Calculated properties

HSE06 on r2SCAN+rVV10 geometries predicts that a 6-layer stack of BN in Ab Bc Ca Ab Bc Ab stacking (sites lettered from the bottom, anions in capitals) (remark: not checked against measurements) has an energy of the valence band top at K measured from the vacuum level above of -6.270 eV, a layer-projected weight of the valence band maximum (VBM) on layer 1 from the bottom of 100 %, a layer-projected weight of the valence band maximum (VBM) on layer 2 from the bottom of 0.00 %, a layer-projected weight of the valence band maximum (VBM) on layer 3 from the bottom of 0.00 %, a layer-projected weight of the valence band maximum (VBM) on layer 4 from the bottom of 0.00 % and a layer-projected weight of the valence band maximum (VBM) on layer 5 from the bottom of 0.00 %.
HISS predicts that Sb on Hf's site in HfSiO4 (space group I41/amd) (net spin 0 μB at charge +1 and 1 μB at charge 0) (remark: one charge is never the lowest (negative U)) has a ΔQ (+1/0) of 1.87 amu^½ Å and a maximum ionic displacement between the +1 and 0 charge states of 0.12 Å.
DLPNO-CCSD(T)/CBS//B3LYP-D4 plus ωB97M-V/SMD solvation gives the aqueous reaction SiF3-N(SiH3)2 + F⁻ (Si–N cleavage, SiN_x cluster model) (no further explicit waters, etchant at 1 mol/L, associative path) (remark: this method missed its lab check; no saddle was found, so a constrained structure stands in for it; in ωB97M-V/SMD it lies below a neighboring minimum, so is no barrier from that side; with so few waters the separated reactants lie too high, so the etchant seems too reactive) a Gibbs energy of the Si–N cleavage transition state (TS2) at 25 °C measured from the reactants at infinite separation of 38.5 kJ/mol.
PBEsol gives the band of the In-Cl stretch of Cl bonded to In (one mode per cell) at the reacting site after the step HfCl4 → HfCl3* + Cl* on uncovered InP(110) (1.5 nm² cell) (remark: the product may have lower forms) a ν̃_harm of 317 cm⁻¹.
r2SCAN+rVV10//rev-vdW-DF2 gives the surface reaction CH3CH2I_ads → CH3CHI_ads + H_ads on Rh(111) with 6.0 × 10¹⁴ cm⁻² of preadsorbed Cl (1.01 nm² cell) (remark: the same calculation in rev-vdW-DF2 missed its lab check on clean surfaces' barriers; the slab's lower magnetic state isn't used) a reaction barrier measured from the adsorbed reactant of 0.97 eV and a reverse activation barrier from the separately adsorbed products of 0.73 eV.
a mean-field microkinetic model on RPBE//rev-vdW-DF2 (worse than guessing on published processes) gives thermal ALD of TiSi2 on Si/Ti-terminated C54-TiSi2(131) (axes a < b < c) from Ti(CH3)2Cp2, then SiHCl3, then H2 (doses: 10 Pa for 2 s then 100 Pa for 10 s then 100 Pa for 10 s, with 5 s purges) (remark: this model missed its lab check; the model has no sink for the precursor's carbon, so any that stays limits growth; some by-products' volatility is assumed; no growth of TiSi2, with solid TiC favoured; that may be false, as this functional puts deposition too far uphill) a net growth per cycle (GPC) of Si at 100 °C of 0.0076 atoms/nm² and a net growth per cycle (GPC) of Ti at 100 °C of 0.00 atoms/nm².
r2SCAN+rVV10 gives flat-held layered hexagonal Zn0.67Mg0.33O containing S substituents on 4.17% of anion sites (stress-free, one quasi-random Zn32Mg16O46S2 cell) (remark: not checked against measurements) an E − E_wz of 68.8 meV per formula unit.
harmonic transition-state theory on RPBE//rev-vdW-DF2 predicts that N2H4* → NH2NH* + H* on Ir(211) at a MeCp precoverage of 1.6 nm⁻² (1.82 nm² cell) has a log10 of the forward rate constant in s⁻¹ at 200 °C of 8.1, a log10 of the forward rate constant in s⁻¹ at 300 °C of 9.0, a log10 of the forward rate constant in s⁻¹ at 400 °C of 9.6 and a lg(k_rev/s⁻¹) at 300 °C, site-normalised, unit coverages of 2.0.